DFT results

DD-PBE0 on HSE06 geometries run on AlN, (Ga_Al–Zr_Al) defect complex, charge 0, spin 1/2, about Cs symmetry, nucleus: N with 3 Al at 1.85 to 1.87 Å and 1 Zr at 2.14 Å, 2.14 Å from the atom with the most spin (remark: the sign means little, as η is near 1) finished: ¹⁴N NQCC = 0.59 MHz
r2SCAN on HSE06 geometries run on c-BN, (V_B–H_i) defect complex, charge -1, spin 1/2, about Cs symmetry, nucleus: N with 3 B at 1.52 to 1.53 Å, with the most spin finished: ¹⁴N NQCC = 1.98 MHz, net spin within the atom's Voronoi cell = 0.571 electrons